Computed values

| formula | space group | method | ω_max(Γ) (HSE06, no LO-TO splitting) [cm-1] | lowest zone-center optical phonon frequency (HSE06, imaginary shown as negative) [cm-1] | lowest phonon frequency at cell-doubling wavevectors (HSE06, negative if imaginary) [cm-1] | upper limit of the HSE06 phonon spectrum [cm-1] |
|---|---|---|---|---|---|---|
| Be3SiO5 | P-1 | harmonic phonons in HSE06 (as a correction to r2SCAN's) | 1128 | 140 | 62 | 1188 |